Calculated properties

PdCuC (P1) by r2SCAN => heat of formation 0.0 eV/atom
Ba<sub>4</sub>Mn<sub>6</sub>BiSbAs<sub>6</sub> (Immm) by r2SCAN => net spin moment 0.0 μ_B/atom
Li<sub>2</sub>FeO<sub>3</sub> (C2/m) by r2SCANh => heat of formation -1.9 eV/atom
ScZn<sub>2</sub>Ge<sub>2</sub> (P-3m1), NM calculation by r2SCAN => ρ<sub>calc</sub> 5.74 g/cm^3, cohesive energy of the solid 3.28 eV/atom, DOS at E<sub>F</sub> 0.31 per eV per atom
Ti2NiB3 (Pmmm), (111) surface, no spin by r2SCAN => surface formation energy 3.0 J/m²
PdScTe<sub>3</sub> (C2/m) by r2SCAN+rVV10 => ρ<sub>calc</sub> 6.41 g/cm^3, energy above the convex hull of competing phases 202 meV/atom, cohesive energy of the solid 3.93 eV/atom, DOS at E<sub>F</sub> 0.09 per eV per atom
Pb2ZrTiO6 (P4mm) by r2SCAN => calculated E<sub>gap</sub> 2.8 eV
CaMg<sub>2</sub>Se<sub>3</sub> (I4/mmm), (001)-oriented surface by r2SCAN+rVV10 => surface formation energy 0.5 J/m²